First-principles data

r²SCAN+U predicts that triclinic NiIn3V4O16 (P-1, #2) has a calculated band gap of 0.78 eV.

r²SCAN+U, at the ground state's structure gives YAl3O6 (C2/c) an estimated depth of Ce³⁺'s 5d level below the conduction band of 0.69 eV.